Computed values

| Formula | Space group | Case | Theory | Nearest-neighbour Br–Zr distance, charge state +1 [Å] | off-center displacement of Br (charge state +1) [Å] | Nearest-neighbour Br–Zr distance, charge state 0 [Å] | off-center displacement of Br (charge state 0) [Å] |
|---|---|---|---|---|---|---|---|
| ordered Hf0.5Zr0.5O2 | P21, no. 4 | Br_O, an ordered alloy, on the 2a site with 2 Zr + 1 Hf + 1 O neighbours at a mean 2.21 Å | hybrid DFT (HSE06) | 2.45 | 0.35 | 2.44 | 0.31 |